{"formula": "reactant complex of the gas-phase abstraction Ru(CH2CHCHCH2)(PhEt) + Cl → Ru(cyclo[C(CHCH3)CHCHCHCHCH])(CH2CHCHCH2) + HCl", "case": "doublet; PhEt: ethylbenzene", "xc": "ωB97X-D3(BJ)", "ΔS with respect to the free reactants at 298 K and 1 bar [J/(mol K)]": -96.0, "internuclear distance R(Ru–Cl) of the additional bond between the two reactant fragments [angstrom]": 2.32, "Mayer bond order for the additional inter-reactant Ru-Cl bond": 0.78, "net Hirshfeld charge on the first reactant moiety [e]": 0.37, "net unpaired spin population on the atoms from the first reactant": 0.94}
{"formula": "the product complex of the gas-phase silylation AlH(CH3)2 + Si2Cl6 → Al(SiCl3)(CH3)2 + SiHCl3", "case": "singlet", "xc": "ωB97X-D3(BJ)", "ΔS with respect to the free reactants at 298 K and 1 bar [J/(mol K)]": -161.2, "internuclear distance R(Al–Cl) of the additional bond between the two reactant fragments [angstrom]": 2.56, "Mayer bond order for the additional inter-reactant Al-Cl bond": 0.32, "net Hirshfeld charge on the first reactant moiety [e]": -0.03}